First-principles data

HSE06 at r2SCAN's lattice gives C on Si's site next to Pt on Si's site in diamond cubic Si in Fd-3m (charge 0, C3v symmetry) a mean C–Si distance over 3 neighbors of the defect C atom in a 64-site cell with one k-point of 1.967 Å.